First-principles data

| Formula | Symmetry | Method | Remark | net magnetic moment μ [μB/atom] |
|---|---|---|---|---|
| La6PtCl11 | C2/m | r2SCAN+rVV10 | - | 0.00 |
| Fr3BiF7 | Cm, no. 8 | DFT (r2SCAN) | - | 0.00 |
| zirconium trichloride (ZrCl3) | P6_3/mcm, no. 193 | hybrid DFT (HSE06) | in its own antiferromagnetic order | 0.00 |
| Yb4Rh7As6 | Im-3m, no. 229 | DFT (r2SCAN) | - | 0.10 |
| EuCoF6 | P-1, no. 2 | r2SCAN+U | - | 0.00 |
| CrNi5 | Amm2 | DFT (r2SCAN) | - | 0.49 |
| Th2CH | P3m1, no. 156 | DFT (r2SCAN) | - | 0.00 |
| Sr6PN2 | R-3, no. 148 | r2SCAN+rVV10 | - | 0.00 |
| Sr3Ru2O9 | P-1 | DFT (r2SCAN) | - | 0.14 |
| K3Na2BiF9 | P-3m1 | DFT (r2SCAN) | - | 0.00 |
| Fe3Ga2 | C2/m, no. 12 | DFT (r2SCAN) | - | 1.50 |
| SrLa2Y | R-3m, no. 166 | DFT (r2SCAN) | - | 0.00 |